Simulation summary

* W2MoO9 (Cmmm): DFT-PBE formation energy -2.05 eV/atom
* HfGeO$_{4}$ (No. 109): DFT-PBE formation energy -2.43 eV/atom
* SnGeO$_{4}$ (No. 113): MACE-MPA-0+D3(BJ) (machine-learned potential) formation energy -1.88 eV/atom
* SrSnI$_{2}$ (No. 164): DFT-PBEsol formation energy -0.87 eV/atom
* Fe2P-type Pd$_{2}$Si: MACE-MPA-0 (machine-learned potential) formation energy -0.69 eV/atom [lab value: formation enthalpy = -240 kJ/mol (298 K)]
* CoNi (Pm-3m): revTPSS (remark: doubtful: it includes the strain energy of another functional's geometry) formation energy 0.16 eV/atom
* ScV$_{2}$N$_{2}$Cl (No. 187): TPSS (remark: doubtful: it includes the strain energy of another functional's geometry) formation energy -1.07 eV/atom
* AlP (No. 187): DFT-PBE formation energy -0.15 eV/atom [lab value: AlP (F-43m): formation enthalpy = -166.5 kJ/mol (single crystal, 298 K)]
* α-quartz-type FePO$_{4}$: revTPSS (remark: not the ground state; doubtful: it includes the strain energy of another functional's geometry) formation energy -1.77 eV/atom [lab value: formation enthalpy = -1267 kJ/mol, or -2.189 eV/atom (α, 298 K)]
* NiCo$_{2}$Si (No. 225): DFT-r2SCAN (remark: doubtful) formation energy -0.25 eV/atom
* Pb$_{2}$SnMg$_{2}$S$_{5}$ (No. 160): DFT (LDA) formation energy -1.00 eV/atom
* Bi$_{4}$O$_{4}$TeSe (No. 65): SevenNet-l3i5 (machine-learned potential) formation energy -0.94 eV/atom
* TaPt7Si8 (Pm): MACE-MPA-0 (machine-learned potential) formation energy -0.63 eV/atom
* WTiO$_{4}$ (No. 65): PBE+rVV10L (remark: doubtful: it includes the strain energy of another functional's geometry) formation energy -2.48 eV/atom
* CoPtB (No. 69): DFT-PBE (remark: doubtful: it includes the strain energy of another functional's geometry) formation energy 0.01 eV/atom
* alpha-MnTe (P63/mmc): revTPSS (remark: not the ground state; doubtful: it includes the strain energy of another functional's geometry) formation energy -0.11 eV/atom [lab value: formation enthalpy = -111.3 kJ/mol (NiAs type)]